{"compound": "rutile RuO2", "system": "+1.5% biaxial strain in the (001) plane", "method": "GFN1-xTB (tight binding)", "energy relative to the unstrained cell [meV/atom]": 4.824, "mean in-plane stress, positive in tension [GPa]": 4.068}
{"compound": "c-BN", "system": "+3% biaxial strain in the (001) plane", "method": "DFT (r2SCAN)", "energy relative to the unstrained cell [meV/atom]": 28.22, "mean in-plane stress, positive in tension [GPa]": 24.88}
{"compound": "ZnSe", "system": "-0.8% uniaxial strain along [001]", "method": "rev-vdW-DF2", "energy relative to the unstrained cell [meV/atom]": 0.202, "uniaxial stress, positive in tension [GPa]": -0.344}
{"compound": "t-ZrO2", "system": "+1% uniaxial strain along [110]", "method": "DFT (PBEsol)", "energy relative to the unstrained cell [meV/atom]": 1.353, "uniaxial stress, positive in tension [GPa]": 4.205}
{"compound": "O3-NaRhO2", "space_group": "R-3m", "system": "+1% biaxial strain in the (0001) plane", "method": "PET-MAD-S 1.6 (machine-learned potential)", "energy relative to the unstrained cell [meV/atom]": 1.708, "mean in-plane stress, positive in tension [GPa]": 2.538}
{"compound": "layered hexagonal MgMoN2", "system": "+2% biaxial strain in the (0001) plane, other dimensions held", "method": "DFT (PBE)", "energy relative to the unstrained cell [meV/atom]": 15.81, "mean in-plane stress, positive in tension [GPa]": 12.16}
{"compound": "argutite (GeO2)", "system": "+1.5% biaxial strain in the (001) plane", "method": "rigid-ion Morse (force field)", "energy relative to the unstrained cell [meV/atom]": 6.230, "mean in-plane stress, positive in tension [GPa]": 6.813}
{"compound": "ordered Si0.5Ge0.25Sn0.25", "space_group": "P-4m2, No. 115", "system": "-1% biaxial strain in the (001) plane", "method": "DFT (LDA)", "energy relative to the unstrained cell [meV/atom]": 1.938, "mean in-plane stress, positive in tension [GPa]": -1.318}